Formula & Symmetry & System & experimental value & Theory & Remark & Ionization potential [eV] \\
\hline
Sn4MgTe5 & I4/m, tetragonal & (001) facet & - & r2SCAN+rVV10 & - & 4.4 \\
Cu2Se & P43212, tetragonal & (102) facet & - & r2SCAN+rVV10 & - & 4.6 \\
Be5O2N2 & P63/mmc & (10-10) surface & - & r²SCAN & - & 4.8 \\
Zn2SiS2 & R3m, rhombohedral & (11-20) facet & - & r²SCAN & - & 5.3 \\
Zn2SeS & P-4m2 & (112) surface & - & r²SCAN & - & 6.1 \\
BeB2CN4 & I-42m, tetragonal & (110) facet & - & r²SCAN & - & 5.6 \\
As2S3 & C2, monoclinic & (100) facet & - & r2SCAN+rVV10 & - & 6.0 \\
MgAgF5 & P-1, triclinic & (1-10) facet & - & r²SCAN & - & 9.1 \\
wurtzite GaAs & P63mc, hexagonal & (10-10) facet & GaAs (F-43m): ionisation energy = 5.5 eV (photoemission threshold) & r²SCAN & - & 5.1 \\
ordered K0.5Li0.5O & P63/mmc, hexagonal & (10-11) facet & - & r²SCAN & - & 2.6 \\
YLiS2 & R-3m, rhombohedral & (0001) facet & - & r²SCAN & - & 5.0 \\
KAgTa2Si4O14 & Pc & (010) surface & - & r²SCAN & - & 6.6 \\
(C2H6)(CH4)(HCl)2(PCl2F) & P-1, triclinic & (100) facet & - & r2SCAN+rVV10 & - & 7.2 \\
AlSb3O6 & P21 & (001) surface & - & r2SCAN+rVV10 & - & 5.5 \\
Sc2NaPS2 & R-3m, rhombohedral & (01-18) facet & - & r2SCAN+rVV10 & - & 4.4 \\
ZnTlCsSiTe4 & C2/c, monoclinic & (001) facet & - & r²SCAN & - & 4.4 \\
ordered MgSn0.5Ge0.5N2 & Pmn21, orthorhombic & (010) facet & - & r²SCAN & - & 4.9 \\
rutile-type SiO2 & - & (100) facet & SiO2 (amorphous): ionisation energy = 9.4 eV & r²SCAN & - & 8.9 \\
Ga12Zn5O2N14 & Pnnm, orthorhombic & (010) facet & - & r²SCAN & - & 4.9 \\
MoMg2O4 & Fd-3m, cubic & (100) facet & - & r²SCAN & - & 4.3 \\
Tl6ZnCs6Ge6 & Pa-3, cubic & (100) facet & - & r²SCAN & - & 2.2 \\
TeSeO4 & P42/n, tetragonal & (110) facet & - & r2SCAN+rVV10 & - & 8.3 \\
cubic K2Cd2S3O12 & - & (100) facet & - & r²SCAN & - & 6.8 \\
Al2Cs2OSe3 & P-1, triclinic & (110) facet & - & r²SCAN & - & 4.4 \\
Al2GeTe & I-42d & (110) surface & - & r²SCAN & - & 5.0 \\
Cu2GeSe3 & Pnma & (010) surface & - & r²SCAN & - & 5.0 \\
LaNdRhIrO6 & P21 & (101) surface & - & r²SCAN & 4f levels left out & 3.5 \\
WOF4 & I4, tetragonal & (110) facet & - & r²SCAN & - & 10.4 \\
NbNaSb2O6 & Pa-3, cubic & (100) facet & - & r2SCAN+U & - & 5.8 \\
La2O2Te & I4/mmm, tetragonal & (103) facet & - & r2SCAN+rVV10 & - & 3.7 \\
InLi3P2 & P42/nmc, tetragonal & (101) facet & - & r²SCAN & - & 3.8 \\
ScSnSe3 & P-31m & (0001) surface & - & r2SCAN+rVV10 & - & 5.9 \\